Simulation summary

r²SCAN+rVV10 with HSE06 band edges run on 3R-WS2 (R3m), S vacancy, site 3a at 0 0 0.42 finished: acceptor ionization energy (0/1-) = 1.06 eV, (0/1-) defect level below the bottom of the conduction band = 0.55 eV
r²SCAN with HSE06 band edges run on Cu2TiTe3 (C2/m, No. 12), aluminum atom occupying a titanium lattice site (Al_Ti) finished: acceptor ionization energy (0/1-) = 0.01 eV, (0/1-) defect level below the bottom of the conduction band = 0.38 eV
HSE06 run on CaSnO2S(100) surface (P4mm, No. 99), top layer a half-occupied layer of SnOS, then CaO, from the bulk band edges finished: IP = 6.6 eV
DD-RSH-CAM run on příbramite (CuSbSe2) (Pnma), interstitial Se finished: (1+/0) defect level above the top of the valence band = 0.44 eV, donor ionization energy (1+/0) = 0.87 eV, (0/2-) defect level above the top of the valence band = 1.16 eV, (0/2-) defect level below the bottom of the conduction band = 0.15 eV
r2SCAN run on CeReB4(100) surface (Pbam, No. 55), top layer B (out of CeReB), then B, CeRe (out of CeReB), B, B, B, B, CeReB, B, B, CeReB and B finished: specific surface energy = 2.6 J m-2
r²SCAN+rVV10 with HSE06 band edges run on orthorhombic silicon diphosphide (Pbam, No. 55), phosphorus monovacancy (V_P), Wyckoff site 4g, x = 0.17, y = 0.3, z = 0 (remark: further charges may be stable) finished: PL FWHM (300 K, hole capture, initial charge -1) = 0.27 eV
HSE06 run on SbSiSe3(10-17) surface (R-3, No. 148), top layer Se, then Se (out of SiSe), Si (out of SiSe), SbSe and Se, from the bulk band edges finished: IP = 5.2 eV
HSE06 run on 4H-SiC (P63mc), Ti on Si's site next to interstitial F finished: pairing energy (Ti_Si (q = 0) + F_i (q = +1) -> (Ti_Si-F_i) (q = +1), positive means attraction) = 1.29 eV, pairing energy (Ti_Si (q = 0) + F_i (q = -1) -> (Ti_Si-F_i) (q = -1), positive means attraction) = 0.66 eV
r²SCAN with HSE06 band edges run on K2Ca6Si4O15 (P2/c, No. 13), calcium-on-potassium antisite defect (Ca_K) (remark: further charges may be stable) finished: N_unpaired (q = +1) = 0.00, N_unpaired (q = 0) = 1
r2SCAN run on wurtzite BP (P63mc), (11-20) surface, ending in BP over BP, from the bulk band edges finished: IP = 5.0 eV
r2SCAN run on Ag1.25Cu0.75CdGeS4 (Pmn2_1, No. 31), random-alloy phase finished: average nearest-neighbor distance d(Ag–S) = 2.53 Å, average nearest-neighbor distance d(Cu–S) = 2.32 Å
r2SCAN run on Ni0.233Rh0.767Al (Pm-3m, No. 221), random-alloy phase finished: average nearest-neighbor distance d(Ni–Al) = 2.53 Å, average nearest-neighbor distance d(Rh–Al) = 2.57 Å
r²SCAN with HSE06 band edges run on tetragonal silicon disulfide, native silicon interstitial (Si_i) finished: acceptor ionization energy (0/1-) = 2.53 eV, (0/1-) defect level below the bottom of the conduction band = 1.67 eV, (1-/2-) defect level above the top of the valence band = 3.38 eV, (1-/2-) defect level below the bottom of the conduction band = 0.82 eV
r2SCAN run on Zr6CoGa2 (P-62m, No. 189), neutral zirconium monovacancy (V_Zr), Wyckoff position 3f at (0.4, 0, 0), in the Zr-rich limit finished: formation energy of the unrelaxed defect = 3.19 eV, change in net magnetisation = -0.5 Bohr magnetons
r2SCAN run on Sc5Rh (C2/m), (100) surface, ending in Sc over Sc and ScRh finished: outward relaxation of surface Sc atoms relative to the slab center = -0.17 Å
r2SCAN run on Fe3CoSi4 (R3), (10-11) surface, ending in FeSi over Si finished: work function φ = 4.4 eV
HSE06 run on YPSe3S (P-1, No. 2), native sulfur interstitial (S_i) finished: (2+/0) defect level above the top of the valence band = 0.14 eV, (2+/0) defect level below the bottom of the conduction band = 2.01 eV
r2SCAN run on Mg2Si2AsP3(100) surface (C2, No. 5), top layer a half-occupied layer of P, then MgSi, from the bulk band edges finished: E_vac − E_CBM = 4.2 eV
r2SCAN run on β-Fe2O(PO4) (I4_1/amd, No. 141), (001) surface, top layer a half-occupied layer of Fe, then 2 O finished: mean tensile surface stress (τ_11 + τ_22)/2 = -0.4 N/m
r2SCAN run on Sr2MgReO6(31-1) surface (C2/m, No. 12), top layer O, then O finished: work function φ = 3.8 eV
r²SCAN+rVV10 run on β′-arsenic telluride, neutral arsenic monovacancy (V_As), in the arsenic-rich limit, 2e position at fractional coordinates 0.39, 0.25, 0.21 finished: formation energy of the unrelaxed defect = 1.34 eV
r²SCAN with HSE06 band edges run on BiCoSe (P2_13, No. 198), bromine atom occupying a selenium lattice site (Br_Se), at the defect's most favorable μ limit finished: E_form (E_F at midgap) = 1.05 eV
r2SCAN run on Mg2(BO3)F(111) surface (Pnma, No. 62), top layer a half-occupied layer of Mg2B2O6, then F finished: energy of filled surface states above the top of the valence band = 0.40 eV, offset of the empty surface band minimum below the bulk CBM = 0.69 eV, mean tensile surface stress (τ_11 + τ_22)/2 = 0.2 N/m
r²SCAN with HSE06 band edges run on MgB2C2 (Cmce), Mg vacancy, site 8f at 0 0.22 0.49 finished: acceptor ionization energy (0/1-) = 0.06 eV, (0/1-) defect level below the bottom of the conduction band = 1.83 eV, (1-/2-) defect level above the top of the valence band = 0.22 eV, (1-/2-) defect level below the bottom of the conduction band = 1.67 eV